{"compound": "cubic Y2O3", "space_group": "Ia-3", "system": "migration of the Ca(Y)–v(Y) pair, path: the lowest for long-range travel, charge -4", "method": "PBEsol", "remark": "the pair may not be bound; a rival form or path lies close; not checked against measurements", "minimum eigenvalue of ΔPij = Pij(saddle) − ⟨Pij(ground state)⟩, averaged over orientations, P being the elastic dipole tensor (positive for expansion) [eV]": -8.3, "intermediate principal value of the saddle-point elastic dipole tensor relative to the orientation-averaged ground state (positive = expansive) [eV]": -0.3, "highest principal value of the activation elastic dipole tensor (saddle point minus orientation-averaged ground state, positive for expansion) [eV]": 4.9}